Compound, Symmetry, System, Functional, Work function [eV]
orthorhombic ScGeSi, Cmcm, (021) face, r²SCAN, 4.74